Computed values

ZnCoPdO4 (space group Imma) was studied in r²SCAN+U shifted to the HSE06 gap, where its refractive index at 589 nm (along a) equals 2.70, its refractive index at 589 nm (along b) equals 2.64 and its refractive index at 589 nm (along c) equals 2.82.
Ca3Ag5 (space group P-62m) was studied in r2SCAN meta-GGA, where its unscreened plasma energy of free electrons equals 5.14 eV, its least unscreened plasma energy over polarisations equals 4.97 eV, its lowest plasmon equals 9.03 eV, its plasmonic quality −ε1/ε2 at 633 nm equals 1.8, its sunlight absorbed by an opaque piece equals 26 % and its daylight through a 10 nm film equals 48 %.
Tb2ReC2 (space group Pnma) was studied in r2SCAN meta-GGA, where its shear modulus equals 76.9 GPa, its Young's modulus equals 193 GPa, its Poisson ratio equals 0.25, its density equals 10.5 g/cm³, its hydrostatic bulk modulus equals 129 GPa and its universal anisotropy index equals 0.31.
Within r²SCAN+U, CoCr(PO4)2 (space group P21/m) is found to have a bulk modulus of 77 GPa.
Within r2SCAN meta-GGA, La(SH)S (space group P2_1/m) is found to have a distance to the next valence band of 0.14 eV.
Within r²SCAN+rVV10 shifted to the HSE06 gap, InPSeS3 (space group P1) is found to have a refractive index at long wavelengths of 2.41, an electronic permittivity of 5.83, a refractive index at 589 nm of 2.56, a birefringence at long wavelengths of 0.097, a birefringence at 589 nm of 0.108 and a Abbe number of 13.
Within r2SCAN meta-GGA, ScCo2SiB (space group I4mm) is found to have an electrons per atom (filled shells, B 2p) of 2.8 and a band centre from the Fermi level (filled shells, B 2p) of -3.68 eV.
ordered Cs1.5Rb0.5Te (space group P-4m2) was studied in r²SCAN+rVV10, where its electron density of states mass equals 0.33 m_e, its effective density of conduction states at 300 K equals 4.7e+18 per cm³, its distance to the next conduction band equals 0.56 eV, its hole mass equals 3.1 m_e, its hole density of states mass equals 3.4 m_e and its effective density of valence states at 300 K equals 1.6e+20 per cm³.